| formula | space group | case | theory | shortest Zr–Zr distance [angstrom] | minimum interatomic distance r_min for Zr-Al pairs [angstrom] | minimum interatomic distance r_min for Zr-Ru pairs [angstrom] | shortest Al–Al distance [angstrom] | minimum interatomic distance r_min for Al-Ru pairs [angstrom] | shortest Ru–Ru distance [angstrom] |
|---|---|---|---|---|---|---|---|---|---|
| RuAl | Pm-3m | randomly placed Zr atoms on Al sites, 6.1 per 100 lattice sites, or 12% of the Al sites | DFT (PBEsol) | 3.08 | 2.93 | 2.60 | 2.91 | 2.51 | 2.85 |